DFT results

## Zn$_{4}$Se$_{3}$S (P-43m, #215)
r2SCAN+SOC results
valence-band split-off energy: 0.31 eV
valence-band spin splitting Δ$_{v}$: 0.00 meV
energy separation of the spin-split conduction bands: 0.00 meV

## TlNd(SeO$_{4}$)$_{2}$ (C2/m, #12)
HSE06 results
remark: 4f levels left out
theoretical energy band gap: 5.40 eV

## Cs$_{4}$AmO$_{5}$ (I4, #79)
r²SCAN results
E$_{form}$: -1.85 eV/atom

## Ag$_{3}$SF (C2/m, #12)
r²SCAN results
E$_{form}$: -0.55 eV/atom

## Sr$_{3}$AgAu$_{3}$ (C2/m, #12)
r²SCAN results
average QTAIM atomic volume of Sr: 20.8 Å3
average QTAIM atomic volume of Ag: 25.4 Å3
average QTAIM atomic volume of Au: 35.5 Å3

## Fr$_{2}$NaI (P4/mmm, #123)
r2SCAN+rVV10 results
average Bader charge of Fr: 0.63 e
average Bader charge of Na: -0.40 e
average Bader charge of I: -0.86 e

## MnNi$_{5}$Al$_{4}$ (P4/mmm, #123)
r²SCAN results
total magnetic moment per atom: 0.48 μB per atom

## C$_{10}$H$_{16}$Ga$_{2}$ (P2$_{1}$/c, #14)
r2SCAN+SOC results
r2SCAN-calculated gap including spin-orbit effects: 3.62 eV

## SrNiSiN (P4/nmm)
r²SCAN results
ρλ along the worst axis: 51.9 ×10⁻¹⁶ Ω m²

## C$_{8}$H$_{9}$BrO$_{2}$ (Pnma, #62)
r2SCAN+rVV10 results
main component V$_{zz}$ of the EFG tensor at O: 17.4 ×10²¹ V/m²
O-site field-gradient asymmetry parameter: 0.67
absolute value of eQV_zz/h at the oxygen nucleus: 10.8 MHz
position of the highest-frequency peak in the oxygen NQR spectrum: 3.00 MHz
main component V$_{zz}$ of the EFG tensor at Br: 73.1 ×10²¹ V/m²
Br-site field-gradient asymmetry parameter: 0.05

## RbScTe$_{2}$ (P6$_{3}$/mmc, #194)
r2SCAN+rVV10 results
m$_{n}$* parallel to the (001) plane: 0.60 m_0
electron effective mass along c: 0.98 m_0

## Li2CeMoF8 (P-1)
r2SCAN+U results
energy above the convex hull: 75 meV atom⁻¹
density: 4.37 g cm⁻³

## K$_{3}$U$_{2}$NpO$_{9}$ (P-3m1, #164)
r²SCAN results
electron effective mass for density of states calculations: 11 m_0
conduction-band effective DOS at 300 K: 8.6e+20 cm^-3
energy offset of the next same-spin conduction band: 0.11 eV
hole density-of-states effective mass: 33 m_0
effective valence band density of states (300 K): 4.7e+21 cm^-3
energy separation to the next valence band of the same spin: 0.00 eV

## Ba2CuSn2F14 (C2/c)
HSE06 results
maximum absolute site-projected moment within Cu spheres: 0.79 Bohr magnetons

## Y$_{2}$Pd$_{3}$AgAl$_{4}$ (P-4m2, #115)
r²SCAN results
hyperbolic window width: 0.00 eV
average interband dielectric loss factor ε″ over the 800–2500 nm band: 35

## BaCa (Pmma, #51)
r²SCAN results
reflectance at 450 nm: 55 %
reflectance at 550 nm: 53 %
reflectance at 633 nm: 52 %
reflectance at 650 nm: 51 %

## Cu$_{12}$GaAl$_{3}$ (P4/mmm, #123)
r²SCAN results
11 component of the elastic stiffness tensor in Voigt notation: 175 GPa
12 component of the elastic stiffness tensor in Voigt notation: 135 GPa
13 component of the elastic stiffness tensor in Voigt notation: 142 GPa
33 component of the elastic stiffness tensor in Voigt notation: 171 GPa
44 component of the elastic stiffness tensor in Voigt notation: 96.3 GPa
66 component of the elastic stiffness tensor in Voigt notation: 93.7 GPa

## GeB$_{2}$O$_{5}$ (P1, #1)
r2SCAN+rVV10 results
24 component of the elastic stiffness tensor in Voigt notation: 1.0 GPa
25 component of the elastic stiffness tensor in Voigt notation: -0.6 GPa
26 component of the elastic stiffness tensor in Voigt notation: 71.3 GPa
34 component of the elastic stiffness tensor in Voigt notation: 1.0 GPa
35 component of the elastic stiffness tensor in Voigt notation: -3.2 GPa
36 component of the elastic stiffness tensor in Voigt notation: 5.0 GPa

## Sc$_{6}$IrTe$_{2}$ (P-62m, #189)
r²SCAN results
Sc 3d PDOS at E$_{F}$ (states/eV/Sc atom): 1.13
Ir 5d PDOS at E$_{F}$ (states/eV/Ir atom): 0.42
Te 5s PDOS at E$_{F}$ (states/eV/Te atom): 0.006
Te 5p PDOS at E$_{F}$ (states/eV/Te atom): 0.057

## Fe2Ru4GaAl (P4/mmm)
r²SCAN results
average Bader charge of Fe: 0.60 e
average Bader charge of Ru: -0.91 e
average Bader charge of Ga: 0.41 e
average Bader charge of Al: 2.01 e

## RaRe$_{2}$O$_{6}$ (Cmmm, #65)
HSE06 results
theoretical band gap with SOC: 0.00 eV

## Ta2NiAu (P4mm)
r²SCAN results
remark: elastically unstable
density: 16.1 g cm⁻³

## ScPt3Al2 (P63/mmc)
r²SCAN results
11 component of the elastic stiffness tensor in Voigt notation: 303 GPa
12 component of the elastic stiffness tensor in Voigt notation: 135 GPa
13 component of the elastic stiffness tensor in Voigt notation: 107 GPa
33 component of the elastic stiffness tensor in Voigt notation: 253 GPa
44 component of the elastic stiffness tensor in Voigt notation: 72.4 GPa

## PbTm2S4 (Pnma, no. 62)
r²SCAN results
electron effective mass: 1.70 m_0